Computed values

HISS run on indium substituting for silicon near the interface of amorphous SiO₂ on amorphous InGaZnO₄, site in the amorphous SiO₂ film, 2.1 Å off interface 1, CN = 4 (O) (remark: one site in one model; a metastable level in HSE06; includes a wider rearrangement of the stack; the same calculation in HSE06 missed its lab check) finished: transition level above valence band of amorphous InGaZnO4 (0/-1) = 1.83 eV